* cubic scandium sesquioxide, vacancy on the O sublattice neighboring a substitutional N impurity at the O site (VO–NO): HSE06 (4+/2+) level relative to the valence band maximum 1.46 eV, (4+/2+) level's depth below the conduction band minimum 4.24 eV, (2+/+) level relative to the valence band maximum 1.64 eV, (2+/+) level's depth below the conduction band minimum 4.06 eV, (+/0) level relative to the valence band maximum 3.87 eV, (+/0) level's depth below the conduction band minimum 1.82 eV
* K3Ge(OH)S3·H2O (space group P-1), O vacancy, site 2i at 0.46 0.51 0.21: DD-RSH-CAM (remark: further charges may be stable) (2+/0) level relative to the valence band maximum 2.23 eV, (2+/0) level's depth below the conduction band minimum 3.63 eV
* rhombohedral sodium metathioborate (space group R-3c), substitutional Cl impurity at the S site (ClS), site 18e at 0.24 0 0.25: r2SCAN with HSE06 band edges (remark: further charges may be stable) (+/0) level relative to the valence band maximum 2.29 eV, (+/0) level's depth below the conduction band minimum 1.21 eV
* rhombohedral P2TeS6 (space group R3), substitutional F impurity at the S site (FS), site 9b at 0 0.68 0.14: HSE06 (+/0) level relative to the valence band maximum 1.13 eV, (+/0) level's depth below the conduction band minimum 0.86 eV, (0/-) level relative to the valence band maximum 1.43 eV, (0/-) level's depth below the conduction band minimum 0.57 eV